Calculated properties

With r2SCAN+rVV10, we obtain for tetragonal Ba₂ZrO₄(110) with a tetragonal MoO₂(100) overlayer (remark: this method failed a lab check: work of separation) an ideal work of separation (W_sep) of 1.50 J m⁻². Calculations on a W(110) coating on NaCl(001) with r2SCAN+rVV10 with HSE06 band edges yield a Φ_Bn of 2.67 eV. With r2SCAN+rVV10, we obtain for hexagonal MoSe₂(0001) with a tetragonal MgF₂(101) overlayer an ideal work of separation (W_sep) of 0.28 J m⁻², a minimum interfacial distance of 3.08 Å and an interfacial dipole shift of 0.04 eV. With r2SCAN+rVV10, we obtain for c-BN(110) with a tetragonal CuBSe₂(101) overlayer an ideal work of separation (W_sep) of 0.44 J m⁻², a minimum interfacial distance of 2.03 Å and an interfacial dipole shift of 0.33 eV. Calculations on Pm-3m NdCd(110) on P-4m2 InGaSb2(100) [zincblende (110)] with r2SCAN+rVV10 with HSE06 band edges (remark: this method failed a lab check: a barrier's change between two metals on one substrate; 4f levels left out) yield a Φ_Bn of -0.11 eV and a Φ_Bp of 0.22 eV. With r2SCAN, we obtain for a crystalline AuTc electrode on ZrO₂, interfacial oxygen 7 nm⁻² (remark: a learned potential made the glass) a vacuum WF of the gate electrode with the dielectric removed of 5.883 eV and a work of separation W_sep without relaxation of 2.801 J m⁻². Calculations on a HgCdSe (43.75% Hg)/In₀.₈₇₅Al₀.₁₂₅As₀.₆₈₇₅P₀.₃₁₂₅ heterostructure on GaSb(110) with HSE06 + spin-orbit coupling (remark: this method failed a lab check: barrier for electrons) yield a CBO (In₀.₈₇₅Al₀.₁₂₅As₀.₆₈₇₅P₀.₃₁₂₅ relative to Hg₀.₄₃₇₅Cd₀.₅₆₂₅Se) of 0.271 eV. With r2SCAN+rVV10, we obtain for Fm-3m LaBi(100) on C2/m TiO(20-1) an ideal work of separation (W_sep) of 1.05 J m⁻², a minimum interfacial distance of 2.56 Å and a contact potential difference (CPD) of 0.99 eV. With a dielectric-dependent hybrid + spin-orbit coupling, we obtain for Ba0.5Pb0.5Ti0.75Ge0.25O3/AgSbO3 on AgSbO3(001) a VBO (Ba₀.₅Pb₀.₅Ti₀.₇₅Ge₀.₂₅O₃ relative to AgSbO₃) of 0.384 eV, a calculated E_g(Ba₀.₅Pb₀.₅Ti₀.₇₅Ge₀.₂₅O₃) of 2.589 eV and a calculated E_g(AgSbO₃) of 1.001 eV. Experimentally, Pd on Si has a Schottky barrier for electrons of 0.71 eV ((111) face, n-type, not corrected for image-force lowering, internal photoemission yield) and a Schottky barrier for holes of 0.488 eV (p-type, I-V). Calculations on Pd on Si(110) with r2SCAN with HSE06 band edges yield a Φ_Bn of 0.58 eV and a Φ_Bp of 0.53 eV. Calculations on orthorhombic Sb₂S₃(100) with an orthorhombic YGe(111) overlayer with r2SCAN+rVV10 yield a minimum interfacial distance of 2.27 Å and an interfacial dipole shift of -0.70 eV. Calculations on the ScNiGa₂/CdSe(0001) metal-semiconductor junction with r2SCAN with HSE06 band edges (remark: this method failed its lab check) yield a Φ_Bn of -0.45 eV and a Φ_Bp of 1.86 eV.